{"compound": "Co₈Cu₄SiSn₃", "space_group": "No. 166", "method": "DFT-r2SCAN", "average DOS within approximately ±0.4 eV of the Fermi level [states/eV per atom]": 0.918, "spin polarization near the Fermi level [%]": -54.19, "highest spin magnetic moment among all atomic sites [μB]": 1.156}
{"compound": "CN₄Si₂", "space_group": "No. 41", "system": "(010) in-plane biaxial strain of -4.5%, no out-of-plane cell relaxation", "method": "DFT-PBEsol", "electron effective mass [m₀]": 0.71}